Simulation summary

TaV$_{2}$W$_{2}$Si$_{10}$ in C2 was studied in r2SCAN, where its shear modulus equals 166 GPa and its Young's modulus equals 394 GPa.
BaSrZrSnO$_{6}$ in F$\bar{4}$3m was studied in r2SCAN+rVV10, where its shear modulus equals 101 GPa and its Young's modulus equals 252 GPa.